DFT results

Formula; Space group; Theory; Result
CdBeO2; Pna21, No. 33; HSE06 hybrid DFT; cell volume per atom 10.5 Å^3/atom
La2MgAl2O7; P-421m, No. 113; an estimate of Ce³⁺'s light (r2SCAN+U ΔSCF and a learned potential's force constants); "Ce(III) luminescence Stokes shift (est.) 0.32 eV; estimated FWHM of each of the two Ce³⁺ emission bands at 300 K 234 meV"
Cs2Rb6K6Si4Te3F24; R-3m, No. 166; r2SCAN meta-GGA; cell volume per atom 22.7 Å^3/atom
Y2Pd6B; R-3m; DFT (PBEsol); cell volume per atom 15.8 Å^3/atom